At the r²SCAN level, an In atom (neighbours O at 2.08, 2.11, 2.21, 2.22, 2.26 and 2.58 Å; nearest metal Ga at 3.06 Å; 4.84 Å from the defect) at an O vacancy (charge +1; the missing O was bonded to 1 In, 1 Ga and 1 Zn; nearest metals In at 1.8 Å, Ga at 2.2 Å, Zn at 2.2 Å, Zn at 2.8 Å and Ga at 3.0 Å) in amorphous InGaZnO4 (cooled at 3 K/ps) (remark: not checked against measurements; a learned potential made the glass; it may ionize in a larger cell; this method's Ga and In couplings were 30 to 70% too small in two measured radicals; the isotropic part lacks core polarization; this form is never the stable one in HSE06) shows an isotropic ¹¹⁵In HFCC of 92.3 MHz, a principal ¹¹⁵In hyperfine coupling constant of least magnitude of 91.5 MHz, a middle eigenvalue of the In-115 hyperfine matrix (ordered by magnitude) of 92.0 MHz and a ¹¹⁵In hyperfine coupling tensor principal component (largest in magnitude) of 93.3 MHz.